Simulation summary

PBEsol predicts that the band of the Si-O stretch of OH bonded to Si (mixed with the bend of OH bonded to Si; motion of the slab's own bonds; 4 modes per cell) at the reacting site before the step O-H* + Hf(NEtMe)4 → O-Hf(NEtMe)3* + HNEtMe on α-cristobalite SiO2(101) slab bearing 4.9 single silanols (≡Si-OH) per square nanometer of surface (cell area 1.6 nm²) (remark: not checked against measurements) has an infrared intensity (per cell, field normal to the surface) of 300 km/mol.
rev-vdW-DF2 gives the band of the antisymmetric Si-H stretch of SiH2 bonded to Cl and Sn (one mode per cell) at the reacting site after the step SiH2Cl2(g) → SiH2Cl* + Cl* (at the two atoms of one dimer (bare Si and bare Sn)) on H/Si(001)-(2×1) (fully covered apart from the reacting sites) (cell area 2.4 nm²) (remark: not checked against measurements; the product may have lower forms) an infrared intensity (per cell, field normal to the surface) of 7.5 km/mol.
rev-vdW-DF2 predicts that the band of the bend of OH bonded to two Al (the 2nd highest in wavenumber of 3 such; 2 modes per cell) at the reacting site before the step O-H* + O-HfCl3* → (O)2HfCl2* + HCl (earlier: HfCl4 binds at O-H and loses Cl as HCl) on hydroxylated α-Al2O3(0001), with 15.3 bridging OH per nm² (1.4 nm² cell) (remark: not checked against measurements) has an infrared intensity (per cell, field normal to the surface) of 56 km/mol.
rev-vdW-DF2 predicts that the band of the N-H stretch of NH bonded to two Si (9 modes per cell) on β-Si3N4(0001) with 6.0 F and 6.0 NH per nm² (cell area 1.5 nm²) (remark: not checked against measurements) has an infrared intensity (per cell, field normal to the surface) of 140 km/mol.